β-PbO2 in P42/mnm, Sr substituting for Pb, 1 in 8
functional: r2SCAN
calculated gap between filled and empty levels: 0.000 eV

ordered GaP0.125As0.5Sb0.375 in Cm, no. 8, neutral missing arsenic atom (site 4 of 4), 32-site supercell
functional: r2SCAN
calculated gap between filled and empty levels: 0.000 eV

SbP5 in Cm, no. 8, neutral missing phosphorus atom (site 4 of 5), 60-site supercell
functional: r²SCAN+D3(BJ)
calculated gap between filled and empty levels: 0.000 eV

MgLa2VO6 in R-3, no. 148, neutral missing oxygen atom, 30-site supercell
functional: HISS
calculated gap between filled and empty levels: 0.892 eV
net spin moment of the cell: 5 μB
largest spin moment on one atom: 1.590 μB